{"formula": "TiRhCuSn", "sg": "F4̄3m, #216", "case": "(1 1 0) slab, 4.4 Å film", "xc": "r2SCAN+SOC", "remark": "doubtful: it includes the strain energy of another functional's geometry", "surface formation energy [J m-2]": 1.46}
{"formula": "YHOSe", "sg": "P2₁/m, #11", "case": "(0 1 0) slab, 5.9 Å film", "xc": "r2SCAN+D3(BJ)", "surface formation energy [J m-2]": 0.89}
{"formula": "HfTaN₂", "sg": "P3̄m1, #164", "case": "(101̄0) slab, 5.2 Å film", "xc": "hybrid DFT (HSE06)", "remark": "doubtful: it includes the strain energy of another functional's geometry", "surface formation energy [J m-2]": 1.64}
{"formula": "Ni₂AuIn", "sg": "I4̄m2, #119", "case": "(1 0 0) slab, 3.8 Å film", "xc": "hybrid DFT (HSE06)", "remark": "doubtful: it includes the strain energy of another functional's geometry", "surface formation energy [J m-2]": 0.99}
{"formula": "BaAuBiSe₃", "sg": "P2₁/m, #11", "case": "(0 1 0) slab, 4.2 Å film", "xc": "DFT (PBEsol)", "remark": "doubtful: the cells may differ in a second way, such as a distortion that only some of them made, so their differences needn't come from the stated change", "surface formation energy [J m-2]": 0.40}
{"formula": "NbW3Mo2", "sg": "P4/mmm", "case": "(110) surface, 8.9 Å film", "xc": "hybrid DFT (HSE06)", "remark": "doubtful: it includes the strain energy of another functional's geometry", "surface formation energy [J m-2]": 3.38}
{"formula": "Zr4Mn", "sg": "I4/m", "case": "(110) surface, 11.0 Å film", "xc": "vdW-DF-C09", "remark": "doubtful: it includes the strain energy of another functional's geometry", "surface formation energy [J m-2]": 1.82}
{"formula": "CoIn5", "sg": "I4/mcm", "case": "(100) surface, 6.9 Å film", "xc": "SevenNet-0 (machine-learned potential)", "surface formation energy [J m-2]": 0.34}
{"formula": "TiTa₂", "sg": "I4/mmm, #139", "case": "(1 1 0) slab, 9.3 Å film", "xc": "CHGNet 0.3.0 (machine-learned potential)", "surface formation energy [J m-2]": 1.66}
{"formula": "TiPt5", "sg": "Cmmm", "case": "(100) surface, 7.7 Å film", "xc": "TM", "remark": "doubtful: it includes the strain energy of another functional's geometry", "surface formation energy [J m-2]": 2.67}
{"formula": "PtCu₃", "sg": "P6₃/mmc, #194", "case": "(0001) slab, 6.3 Å film", "xc": "DFT (PBEsol)", "surface formation energy [J m-2]": 1.70}
{"formula": "UCuAs₂", "sg": "P4/nmm, #129", "case": "(1 0 0) slab, 5.9 Å film", "xc": "hybrid DFT (HSE06)", "remark": "doubtful: it includes the strain energy of another functional's geometry", "surface formation energy [J m-2]": 1.27}